Calculated properties

formula  symmetry  method  maximum long-time d-shell magnetic moment in the paramagnetic phase [Bohr magnetons]  maximum short-time (τ = 0) d-shell moment [Bohr magnetons]  quasiparticle mass enhancement
ScTi3N4  Cmmm  PBEsol+DMFT  0.093  1.422  1.163
Nb6TeSe  Pm-3  PBEsol+DMFT  0.044  1.727  1.094